Simulation summary

HSE06 hybrid DFT predicts that Pd_Ti in rutile (TiO2) (charge -1, spin 1/2, about D2h symmetry, nucleus: Ti with 6 O at 1.87 to 2.00 Å, 3.58 Å from the atom with the most spin, mean of 4 alike) (remark: not checked against measurements) has a nuclear quadrupole coupling constant C_Q of ⁴⁷Ti of -28.5 MHz and an EFG asymmetry parameter η of 0.31.

DD-PBE0 on HSE06 geometries predicts that Ti_Al–Hf_Al in wurtzite AlN (charge -1, spin 3/2, about C1 symmetry, nucleus: Ti with 4 N at 2.07 to 2.18 Å, part of the defect and with the most spin) (remark: not checked against measurements; the ground state is unsure) has a nuclear quadrupole coupling constant C_Q of ⁴⁷Ti of -22.3 MHz.

PBEsol on HSE06 geometries predicts that Pt_Ti in tetragonal TiSrO3 (charge -1, spin 1/2, about C1 symmetry, nucleus: Ti with 6 O at 1.81 to 2.06 Å, 3.94 Å from the atom with the most spin) (remark: not checked against measurements; some of the distortion may be the host's own) has a nuclear quadrupole coupling constant C_Q of ⁴⁷Ti of -30.1 MHz.

PBEsol on HSE06 geometries predicts that Ti on Mg's site in MgO in Fm-3m (charge +1, spin 1/2, about D4h symmetry, nucleus: Ti with 6 O at 2.01 to 2.09 Å, part of the defect and with the most spin) (remark: not checked against measurements) has a nuclear quadrupole coupling constant C_Q of ⁴⁷Ti of 31.1 MHz.